compound; space group; method; volume [Å³/atom]
ordered SnS₁.₇₅Te₀.₂₅; R3m; vdW-DF3-opt1; 24
CsScS2; R-3m; SevenNet-l3i5 (machine-learned potential); 26